First-principles data

3C-CSi, barium replacing carbon, in the q = +4 charge state by HSE06 (partly with r²SCAN force constants) + T-matrix (remark: not checked against measurements; the defect's scattering is probably a little low; a charged defect's resonance can depend on the cell's size; from a small supercell, whose images affect the defect strongly) => first (lowest) phonon-scattering resonance frequency, from phase shifts, whether sharp or broad 2.2 THz